Computed values

Calculations on N on O's site next to interstitial Na in α-quartz SiO2 in P3221 (charge +1, spin 1/2, about C1 symmetry, nucleus: O with 2 Si at 1.61 Å, 2.67 Å from the atom with the most spin) with r²SCAN on HSE06 geometries (remark: in a test radical the isotropic part was over 25% off the all-electron value) yield a ¹⁷O hyperfine coupling (Axx + Ayy + Azz)/3 of -13.2 MHz and an anisotropic ¹⁷O hyperfine coupling constant b (A∥ = a + 2b) of -5.52 MHz. Calculations on an iridium-for-zirconium substitution in m-zirconium oxide (charge +2, spin 3/2, about C1 symmetry, nucleus: O with 1 Ir at 1.87 Å and 2 Zr at 2.34 to 2.40 Å, 1.87 Å from the atom with the most spin) with PBEsol on HSE06 geometries yield a ¹⁷O hyperfine coupling (Axx + Ayy + Azz)/3 of -4.68 MHz, an anisotropic ¹⁷O hyperfine coupling constant b (A∥ = a + 2b) of 9.87 MHz, a ¹⁷O CQ of -4.55 MHz and a spin density integrated over the atom's Voronoi cell of 0.389 electrons. Calculations on a complex of a carbon-for-oxygen substitution and a calcium-for-aluminum substitution in corundum (aluminium oxide) (charge 0, spin 1/2, about C1 symmetry, nucleus: O with 1 C at 1.51 Å and 3 Al at 1.86 to 2.20 Å, 1.51 Å from the atom with the most spin) with DD-PBE0 on HSE06 geometries (remark: this charge is never the stable one) yield a ¹⁷O hyperfine coupling (Axx + Ayy + Azz)/3 of -8.04 MHz, an anisotropic ¹⁷O hyperfine coupling constant b (A∥ = a + 2b) of -10.6 MHz, a ¹⁷O CQ of -9.15 MHz and a spin density integrated over the atom's Voronoi cell of 0.052 electrons. With r²SCAN on HSE06 geometries, we obtain for a complex of a tin-for-hafnium substitution and an interstitial copper atom in baddeleyite-type hafnium dioxide (charge +2, spin 1/2, about C1 symmetry, nucleus: O with 1 Cu at 1.93 Å, 2 Hf at 2.14 to 2.22 Å and 1 Sn at 2.15 Å, 1.93 Å from the atom with the most spin) (remark: in a test radical the isotropic part was over 25% off the all-electron value) a ¹⁷O hyperfine coupling (Axx + Ayy + Azz)/3 of -43.3 MHz and an anisotropic ¹⁷O hyperfine coupling constant b (A∥ = a + 2b) of -17.5 MHz. With PBEsol on HSE06 geometries, we obtain for Pt on Ti's site in rutile TiO2 in P42/mnm (charge +1, spin 1/2, about C1 symmetry, nucleus: O with 2 Ti at 1.94 to 2.02 Å and 1 Pt at 1.97 Å, 2.76 Å from the atom with the most spin) a ¹⁷O hyperfine coupling (Axx + Ayy + Azz)/3 of -0.25 MHz, an anisotropic ¹⁷O hyperfine coupling constant b (A∥ = a + 2b) of -5.48 MHz, a ¹⁷O CQ of -6.31 MHz and a spin density integrated over the atom's Voronoi cell of 0.035 electrons. With r²SCAN on HSE06 geometries, we obtain for a cobalt-for-hafnium substitution in hafnon (hafnium orthosilicate) (charge 0, spin 5/2, about Cs symmetry, nucleus: O with 1 Si at 1.62 Å, 1 Co at 2.10 Å and 1 Hf at 2.10 Å, 2.1 Å from the atom with the most spin, mean of 2 alike) (remark: in a test radical the isotropic part was over 25% off the all-electron value) a ¹⁷O hyperfine coupling (Axx + Ayy + Azz)/3 of -12.2 MHz and an anisotropic ¹⁷O hyperfine coupling constant b (A∥ = a + 2b) of -5.34 MHz. With DD-PBE0 on HSE06 geometries, we obtain for a complex of a silicon-for-germanium substitution and a missing oxygen atom in argutite (germanium oxide) (charge +1, spin 1/2, about C2v symmetry, nucleus: O with 3 Ge at 1.88 to 1.90 Å, 1.88 Å from the atom with the most spin, mean of 2 alike) (remark: this charge is never the stable one) a ¹⁷O hyperfine coupling (Axx + Ayy + Azz)/3 of -25.1 MHz, an anisotropic ¹⁷O hyperfine coupling constant b (A∥ = a + 2b) of -4.09 MHz, a ¹⁷O CQ of 8.35 MHz and a spin density integrated over the atom's Voronoi cell of 0.026 electrons. Calculations on a complex of an aluminum-for-gallium substitution and a lithium-for-gallium substitution in beta-gallia (charge -1, spin 1/2, on the Ga site with 4 O at a mean 1.84 Å and the Ga site with 6 O at a mean 2.00 Å, about C1 symmetry, nucleus: O with 2 Ga at 2.01 Å and 1 Li at 2.05 Å, with the most spin) with PBEsol on HSE06 geometries yield a ¹⁷O hyperfine coupling (Axx + Ayy + Azz)/3 of -22.0 MHz, an anisotropic ¹⁷O hyperfine coupling constant b (A∥ = a + 2b) of -89.8 MHz, a ¹⁷O CQ of -8.01 MHz and a spin density integrated over the atom's Voronoi cell of 0.623 electrons.